Computed values

compound, space group, case, functional, remark, density of states within about 0.2 eV of the Fermi energy [states/eV per atom]
(1 1 0) MgRuNiGa surface, "F-43m, #216", d_slab = 8.4 Å, BEEF-vdW, doubtful, 0.742
(1 0 0) SrPd2Si2 surface, "I4/mmm, #139", d_slab = 10.7 Å, HSE06, -, 0.413